Computed values

surface reaction ZrI₄* + SiI₃* → ZrI₃* + SiI₄* on an Si-terminated (021) slab of ZrSi₂ (axes c < a < b); harmonic transition-state theory on r2SCAN+rVV10//rev-vdW-DF2 (remark: the same calculation in rev-vdW-DF2 missed its lab check on barriers; a lower path, on which other bonds change too, may exist; the barrier may be far too high, as the top wasn't joined to the reactant; no saddle, as the path falls straight to the products; further bonds break past the saddle); log10 of the forward rate constant in site⁻¹ s⁻¹ at 200 °C and unit coverages 7.7; log10 of the forward rate constant in site⁻¹ s⁻¹ at 300 °C and unit coverages 8.7; log10 of the forward rate constant in site⁻¹ s⁻¹ at 400 °C and unit coverages 9.3; common logarithm of the rate constant of the back reaction in s⁻¹ per site, at 300 °C and unit coverages 13.1
clean anatase TiO₂(101) surface, N atom (bonded to 2 C and Si, and to Ti of the surface) of intact adsorbed SiMe3(NMe2), θ = 0.86 nm⁻²; HSE06 ΔSCF on r2SCAN+rVV10 geometries (remark: not checked against measurements); N 1s binding energy shift vs. N bound to 2 C and Si in gas-phase DMATMS 0.63 eV